Computed values

* wurtzite GaN (space group P6_3mc), Ge–vacancy defect pair (GeGa–VGa), charge -1, spin 1/2, about Cs symmetry, nucleus: Ga with 4 N at 1.95 to 1.96 Å, 2.94 Å from the atom with the most spin: r²SCAN on HSE06 geometries (remark: the isotropic part lacks core polarization; in a test radical the isotropic part was over 25% off the all-electron value) isotropic ⁶⁹Ga hyperfine coupling a -7.05 MHz, axial ⁶⁹Ga hyperfine coupling b (A∥ = a + 2b) 0.20 MHz